Calculated properties

At the r2SCAN+rVV10 level, an isolated Cu adatom on Cu(111) with in-surface Sb at a concentration of 1/4 ML (remark: the added element's arrangement is assumed) shows a nearest-neighbour distance to Cu at the preferred adsorption site of 2.38 Å, an adatom z coordinate at its ground-state site, with the clean surface's topmost atom at z = 0 of 1.05 Å, a Bader charge q in the most favorable site of 0.11 e and an abs(μ_spin) on the adatom (Hirshfeld, lowest site) of 0.00 μB. At the HSE06 (relaxed in HSE06) + transition-state theory with r2SCAN prefactors level, interstitial H in amorphous In-Ga-Zn oxide (In:Ga:Zn = 5:1:3) (mean over samples) (remark: a learned potential made the glass; the activation energy is too high, to judge by measurements) shows a log₁₀ Dq (cm² s⁻¹), q = +1, at 100 °C of -19.7, a log₁₀ Dq (cm² s⁻¹), q = +1, at 200 °C of -15.8, a log₁₀ Dq (cm² s⁻¹), q = +1, at 300 °C of -13.2 and a log₁₀ Dq (cm² s⁻¹), q = +1, at 400 °C of -11.4. At the PBEsol on HSE06 geometries level, a missing Al atom in θ-aluminum oxide (C2/m) (charge +2, spin 3/2, on the Al site with 4 O at a mean 1.77 Å, about C1 symmetry, nucleus: Al with 6 O at 1.78 to 2.10 Å, part of the defect, 3.49 Å from the atom with the most spin) (remark: a lower, rearranged state exists; the state is in doubt; the ground state is unsure) shows a ²⁷Al nuclear quadrupole coupling constant (NQCC) of -9.84 MHz and a spin density integrated over the atom's Voronoi cell of -0.006 electrons. At the PBE0-D3(BJ)//ωB97X-D3(BJ) level, the gas-phase bond fission of MoHF4 yielding MoHF3 + F (remark: not checked against measurements) shows a dissociation energy at 0 K of 3.74 eV. According to r2SCAN-D4//PBE0-D3(BJ), the gas-phase reaction Y(OiPr)3 + NH3 → Y(NH2)(OiPr)2 + iPrOH (remark: not checked against measurements; the saddle lies below the separated products; the reactants first form a complex; the barrier from the reactants' complex may be much higher) has a single-step enthalpy barrier at 298 K from separated reactants of -36.0 kJ/mol. At the r2SCAN+rVV10 level, NH3 adsorbed on a full inhibitor layer of (dimethylamino)trimethylsilane (bound by SiMe3(NMe2) + H* → SiC3H9* + C2H7N; 0.7 per nm²) on methylated a-SiO2 (SiOCH model) with 2.8 Si-CH3 and 1.4 OH per nm² (surface cell area 1.45 nm²) (remark: one patch of a glass that a learned potential made; the slab may have a lower form) shows a change in surface dipole moment per simulation cell upon adsorption (positive when its positive end faces outward) of -0.08 e Å, a ZPE correction to the adsorption energy of 0.05 eV and a ΔS_ads (harmonic, 250 °C, 1 bar) of -106 J/(mol K). According to HSE06 on r2SCAN geometries, germanium (space group Fd-3m) substitutionally doped with silicon to 3.4×10²⁰ atoms/cm³ (0.781 atomic percent) (periodic neutral impurities, r2SCAN lattice of the undoped host, spin-orbit coupling neglected, conduction band minimum taken at the L point) (remark: not checked against measurements) has an Ec(Γ) − E_CBM in the undoped host of -0.041 eV, a conduction valley shift (EΓ − Ec)_doped − (EΓ − Ec)_undoped of 0.009 eV, an energy separation of the Δ valley at 0.81 ΓX from the conduction band edge in the undoped material of 0.322 eV and a (EΔ − Ec)_doped − (EΔ − Ec)_undoped for the conduction valley at k = 0.81 ΓX of -0.006 eV. According to DFT-PBEsol, Ga-vacancy-assisted migration of Ga-site Si in zinc blende gallium arsenide (F-43m) (path: the lowest for long-range travel, charge -2) has a migration energy ΔEm of 2.14 eV. At the a collision-limit estimate on ωB97M-V//PBE0-D3(BJ) level, the gas-phase reaction Al(iPr)3 → Al(iPr)2 + iPr (remark: not checked against measurements) shows a log10 k∞ (s⁻¹), upper bound, 200 °C of -13.7, a log10 k∞ (s⁻¹), upper bound, 300 °C of -7.9 and a log10 k∞ (s⁻¹), upper bound, 400 °C of -3.7. According to PBE0-D3(BJ)/SMD//B3LYP-D4, Si-Cl cleavage by HF2⁻(aq) in Si(OH)3-Cl (plus 3 explicit H2O, etchant conc. 1 M, proceeding associatively) (remark: this method missed its lab check) has a ΔG(separated reactants → reactant complex) at 25 °C of 1.2 kJ/mol, a ΔG‡(TS1) vs. separated reactants (Si–F formation + H transfer, 25 °C) of 34.4 kJ/mol, a relative Gibbs energy of the intermediate adduct (25 °C, separated reactants taken as zero) of 0.4 kJ/mol, a ΔG of TS2 vs. separated reactants (Si–Cl cleavage, 25 °C) of 5.3 kJ/mol and a product-complex free energy at 25 °C, referenced to the free reactants of -64.6 kJ/mol. At the HSE06-D3(BJ)//r2SCAN+rVV10 level, a full inhibitor layer of butanethiol (bound by BuSH + F* → C4H9S* + HF) on amorphous HfO2 with a surface F density of 6.7 nm⁻² (4.2 molecules per nm² in a 1.19 nm² surface cell) (remark: r2SCAN+rVV10 missed its lab check on layers' densities and losses; one patch of a glass that a learned potential made; sensitive to the site; the full layer is unfavourable at 200 °C and 100 Pa; the slab has a lower form; this layer may not form) shows an average reaction energy per molecule of 0.07 eV and a re-adsorption reaction energy of the least strongly bound molecule of 0.46 eV. At the CCSD(T)//ωB97X-D3(BJ) level, gaseous Ir(OH)2 (name: dihydroxoiridium) (remark: not checked against measurements; a ground state's spin is unsure) shows an IP_vert of 9.07 eV, a first adiabatic ionization energy of 8.46 eV, a vertical electron affinity of 1.61 eV and an adiabatic electron affinity of 2.00 eV. According to DFT (r2SCAN), Gd,Ti-codoped polar orthorhombic (Pca2_1) ZrO2 with Gd on 12.5% and Ti on 6.25% of the cation sites and compensating vacancies on 3.12% of the O sites (zero pressure, one Zr26Gd4Ti2O62 SQS) (remark: the polar phase is strongly distorted) has an average low-frequency dielectric constant at constant strain of 27.8, a static dielectric constant along the long a axis at fixed strain of 23.3, an ε22^S (static) of 29.0 and a static relative permittivity εr along the polar c-axis at constant strain of 31.1. At the transition-state theory on rev-vdW-DF2//r2SCAN+rVV10 level, the reaction C5H5* → C5H4* + H* (ligand's decomposition on a metal; following CpH → C5H5* + H) on Ru(0001) clean surface (1.01 nm² supercell) shows a base-10 logarithm of the barrier-crossing rate constant in s⁻¹ at 100 °C of 2.8, a base-10 logarithm of the barrier-crossing rate constant in s⁻¹ at 200 °C of 4.9, a base-10 logarithm of the barrier-crossing rate constant in s⁻¹ at 300 °C of 6.4 and a base-10 logarithm of the barrier-crossing rate constant in s⁻¹ at 400 °C of 7.4. According to PBEsol ΔSCF on r2SCAN+rVV10 geometries, an O atom (bonded to H and O, and to Si of the surface) of intact adsorbed H2O2 on bare NiSi(010), in the setting Pnma, whose b is the shortest axis (coverage 0.89 per nm²) (remark: not checked against measurements; the thin slab distorts; the surface is metastable, as it has a lower form; at best metastable, as a reacted form is lower) has an O 1s XPS chemical shift with respect to O bonded to H and O in H2O2 gas, with the work function of the surface before adsorption added of -2.63 eV. At the HISS level, the F dopant at the O site of amorphous Ga-Zn-O with cation ratio Ga:Zn = 1:2 (on O site, pre-defect bond distances 1.87 Å to Ga and 1.99/2.20/2.21 Å to Zn, EC − EF = 0, w.r.t. ½F2 and ½O2) (remark: a learned potential made the glass; not checked against measurements; one site in one model) shows a defect formation energy E^f[X^q] for q = +1 of -0.24 eV and a defect formation energy E^f[X^q] for q = -1 of -0.62 eV. At the r2SCAN+rVV10 on rescaled r2SCAN geometries level, the V_Al–B complex in rhodium aluminide (Pm-3m) (B adjacent to 4 Rh and 1 Al, including the cost of creating the vacancy, B2H6 as B source with H2 as by-product, elemental reservoir for the removed Al) (remark: not checked against measurements) shows a solution energy E_sol excluding zero-point energy of 3.28 eV and a solution energy including r2SCAN zero-point energy of 2.90 eV. According to HSE06-D3(BJ)//r2SCAN+rVV10, the reaction Hf* + 4 F* + 2 NH3(g) → Hf vacancy + HfF4(NH3)2(g) at a top Hf atom (originally bonded to already come out onto the surface, 6.3 Å from its site, and has 6 F) on F-covered monoclinic HfO2(-111), 18.3 F atoms/nm² (1.31 nm² supercell with the surface rebuilt) (remark: not checked against measurements; the surface has many rebuilt forms, and lower ones may exist; the surface is metastable, as it has a lower form) has an overall reaction energy, normalized per atom removed of 0.74 eV. At the RPBE on rescaled rev-vdW-DF2 geometries level, subsurface Si interstitial in Ir(111) (energetically most favourable site 2.15–4.3 Å into the slab, at 1.7 Si atoms per square nanometre) (remark: the same calculation in rev-vdW-DF2 missed its lab check on pure metals; metastable, as a structure with a displaced host atom lies over 1 eV lower) shows an absorption energy (Si taken from solid Si, negative if exothermic) of 3.07 eV and a relative energy vs. surface Si of 4.32 eV. At the DFT (r2SCAN) level, Ca on Mg's site in MgO (Fm-3m) shows a d_min(Ca–O), q = 0 of 2.23 Å and a magnitude of the Ca displacement from its lattice site for defect charge 0 of 0.00 Å. At the r2SCAN-D4//ωB97X-D3(BJ) level, the gas-phase dissociative ionization e⁻ + AlHF → AlH + F⁺ + 2 e⁻ (remark: not checked against measurements) shows a thermodynamic threshold (T = 0 K) of 23.08 eV. According to scalar-relativistic PBE0, an isolated pair of neutral Mn atoms (lowest electronic state found, relative to the separate atoms) (remark: not checked against measurements) has an interaction energy at a separation of 0.2 Å of 11452.0 eV, an interaction energy at a separation of 0.25 Å of 6949.9 eV, an interaction energy at a separation of 0.3 Å of 4446.5 eV, an interaction energy at a separation of 0.35 Å of 3000.2 eV, an interaction energy at a separation of 0.4 Å of 2120.7 eV and an interaction energy at a separation of 0.45 Å of 1536.5 eV. According to ωB97M-V/SMD//B3LYP-D4 with 12 explicit outer waters, the aqueous equilibrium [Co(H2O)6]³⁺ + C2H4O7P2⁴⁻ ⇌ [Co(C2H4O7P2)(H2O)3]⁻ + 3 H2O (ligand, in any protonation state: 1-hydroxyethane-1,1-diphosphonate) (remark: this method missed its lab check; the method's mean absolute error on like measurements is 1.8 log units; a ligand is largely a radical, so the oxidation state is only formal) has a binding constant expressed as log10 K at 25 °C of 24.6 and a standard Gibbs free energy of reaction at 25 °C of -140.4 kJ/mol. At the DFT (r2SCAN) level, the 18 non-hydroxyl O atoms (those within 4 Å of the defect) at an O vacancy holding two H (charge +2; as one H on metal and a hydroxyl; the missing O was bonded to 2 In and 1 Zn; nearest metals In at 2.1 Å, Zn at 2.1 Å, In at 2.2 Å, Ga at 2.9 Å and Zn at 3.4 Å) in a-InGaZnO4 (cooling rate 3 K/ps) (remark: not checked against measurements; a learned potential made the glass; without the cell's charged background, about 0.2 eV higher per unit of positive charge) shows an average O 1s XPS binding-energy shift (initial-state approximation, referenced to the same atoms without the defect) of 0.18 eV. According to RPBE-D3//r2SCAN+rVV10, BH3 adsorbed on monolayer MoS2 (freestanding) (coverage 0.72 × 10¹⁴ cm⁻², molecular state) (remark: not checked against measurements) has a binding energy relative to ½ B2H6 (negative = more stable than ½ B2H6) of 0.20 eV. At the r2SCAN+rVV10 level, MoO2Cl2 adsorbed on a full inhibitor layer of N,N-dimethylaniline (bound by PhNMe2 → C8H10N* + ½ H2; 2.0 per nm²) on clean Mo(110) surface (surface cell area 1.54 nm²) shows a minimum O(molecule)–Mo(surface) distance of 2.07 Å, a shortest Mo–Mo distance between the molecule and the surface of 2.51 Å, a height of the precursor Mo atom above the topmost heavy atom of the undisturbed layer of -1.8 Å and a Bader charge of the adsorbate of -2.49 e. At the ωB97M(2)//PBE0-D3(BJ) level, the gas-phase reaction Li(OAc) → Li + OAc (remark: not checked against measurements) shows a ΔH_diss(298 K) of the bond of 500.2 kJ/mol. At the ωB97M-V//ωB97X-D3(BJ) level, gaseous Mo(C2H4)(CO)3⁺ (cation of: tricarbonyl(ethylene)molybdenum) shows a spin multiplicity of the ground state of 2. According to scalar-relativistic r2SCAN, an isolated neutral S–Zn atom pair (lowest state identified, negative values mean the zinc end is negative) has an electric dipole moment μ(r = 0.5 Å) of -0.27 D, an electric dipole moment μ(r = 0.6 Å) of -0.76 D, an electric dipole moment μ(r = 0.7 Å) of -0.42 D, an electric dipole moment μ(r = 0.8 Å) of 0.15 D, an electric dipole moment μ(r = 0.9 Å) of 0.66 D and an electric dipole moment μ(r = 1 Å) of 1.13 D. According to transition-state theory on rev-vdW-DF2//r2SCAN+rVV10 (no better than guessing on published processes), the initial uptake of HfCl4 after the inhibitor 3-hexyne (100 Pa; a layer with a one-molecule gap in each cell wherever it stays) on bare W(110) surface relative to amorphous SiO2 with 4.1 OH nm⁻² (precursor partial pressure 10 Pa) (remark: this method missed its lab check on sticking probabilities; first steps on ideal surfaces, not a film's selectivity; one patch of a glass that a learned potential made; the limits are for a further step that takes 1 s or no time; the slab has a lower form; this approach missed its lab check on selectivity; uptake on W(110) is rough) has a lower limit of log10 of the uptake-rate ratio W(110)/SiO2 at 350 °C of -3.6 and an upper limit of log10 of the uptake rate on W(110) over that on SiO2 at 350 °C of -2.0. According to r2SCAN-D4//ωB97X-D3(BJ), the gas-phase dissociative ionization e⁻ + Co(CO)2(NO)(NCMe) → Co(CO)(NO)(NCMe) + CO⁺ + 2 e⁻ (NCMe: acetonitrile) (remark: not checked against measurements) has a thermodynamic threshold (T = 0 K) of 15.49 eV. At the r2SCAN+rVV10 level, a shorted capacitor of tetragonal (P4mm) KNbO3 (001) between Pt(001) electrodes (17 cation planes thick, ending in NbO2, fcc Pt strained to fit the film, abrupt single-domain model) (remark: not checked against measurements) shows a lower principal value of the electrode's lattice-mismatch strain when fitted to the film (positive if stretched) of 0.9 % and a maximum in-plane principal strain applied to the electrode to match the film (positive for tension) of 0.9 %.